Computed values

polar o-phase (Pca21) ZrO₂ (111) film with 6 layers of metal ions and vacuum on both sides, polarization along c, 1 OH⁻ added on the face P points toward and 1 H⁺ on the face it points away from, 2 La replacing Zr with 1 O vacancy per 46 Å² cell, dopants in the first cation layer of the face P points away from | PBEsol on r²SCAN+rVV10 geometries (remark: the same calculation in r2SCAN+rVV10 missed its lab check; includes a lasting rearrangement of the host; the doped film is only metastable with the dopants in the middle) | segregation energy from the film's middle (negative if favorable) -0.991 eV per La
isolated slab with 6 metal-atom layers built from bulk antipolar Pbca HfO₂ in the (001) orientation, indexed on a 10.0 × 5.2 × 5.0 Å cell, clean surfaces, 1 La substituting for Hf and 1 interstitial H per 52 Å² cell, dopants in the subsurface cation layer | r²SCAN+rVV10 (remark: this method missed its lab check; includes a move of the H to the surface; includes a rearrangement of a face with the dopants in the middle) | segregation energy from the film's middle (negative if favorable) -1.103 eV per La
polar o-phase (Pca21) Hf₀.₅Zr₀.₅O₂ (010) film with 6 layers of metal ions and vacuum on both sides, polar axis c, Hf and Zr in alternate planes, 2×1 cell, bare, doped with 2 La for Hf and 1 O vacancy per 53 Å² cell, dopants in the outermost cation layer | r²SCAN on r²SCAN+rVV10 geometries (remark: the same calculation in r2SCAN+rVV10 missed its lab check; includes a lasting rearrangement of the host; the doped film is only metastable with the dopants in the middle) | segregation energy from the film's middle (negative if favorable) -0.694 eV per La
a free-standing (110) film of 6 cation layers cut from rutile (P42/mnm) TiO2, 2×1 cell, bare, doped with 1 La for Ti and 1 interstitial H per 38 Å² cell, dopants in the second cation layer | LDA on r²SCAN+rVV10 geometries (remark: the same calculation in r2SCAN+rVV10 missed its lab check) | segregation energy from the film's middle (negative if favorable) -0.764 eV per La